Computed values

## low-density a-InGaZnO<sub>4</sub> model with ρ = 5.53 g·cm⁻³, O atom (bonded to 3 In; 2.94 Å from the defect) at an O vacancy holding one H (charge -1; as H on metal; the missing O was bonded to 3 In and 1 Ga; nearest metals Zn at 1.4 Å, In at 1.8 Å, In at 2.3 Å, Ga at 3.0 Å and Ga at 3.5 Å)
LAK on r2SCAN geometries results
remark: such values missed their lab check; a learned potential made the glass; metals trap two of the electrons, and in HSE06 such forms are almost never as stable as charge +1; includes a lasting rearrangement of the glass
¹⁷O quadrupolar coupling constant C_Q: 4.75 MHz

## amorphous In-Ga-Zn oxide (In:Ga:Zn = 1:3:2), O atom (bonded to 1 Ga and 2 Zn; 3.24 Å from the defect) at an O vacancy (charge 0; the missing O was bonded to 1 In, 1 Ga and 1 Zn; nearest metals Zn at 1.5 Å, Ga at 1.6 Å, In at 2.5 Å, Ga at 3.1 Å and Ga at 3.1 Å)
r2SCAN meta-GGA results
remark: such values missed their lab check; a learned potential made the glass; the sign means little, as η is near 1
¹⁷O quadrupolar coupling constant C_Q: -3.58 MHz
η (EFG): 0.96